Calculated properties

Q: What does r2SCAN+U give for Na₂CrCl₄ (P2₁/c)?
A: The incompressibility is 27 GPa.

Task: estimate the PBEsol result for Mn₄Fe₃S₇ (Pmmn).
Answer: atomic volume 16.9 Å³ per atom